First-principles data

Formula & Symmetry & System & Theory & Remark & Formation energy per atom [eV per atom] \\
\hline
AlBNP & P$\bar{6}$m2, #187 & - & PET-OMAD-S+D3(BJ) (machine-learned potential) & - & -0.43 \\
cobalt nickel silicide Co$_2$NiSi$_6$ & C2/m, #12 & C2/m ordered phase & MACE-MPA-0 (machine-learned potential) & - & -0.47 \\
intermetallic Au$_3$PdSn$_4$ & P$\bar{3}$m1, #164 & - & DFT (PBE) & doubtful: it includes the strain energy of another functional's geometry & -0.25 \\
ordered CsGeCl$_{1.5}$I$_{1.5}$ & P$\bar{4}$m2, #115 & - & DFT (PBE) & - & -1.11 \\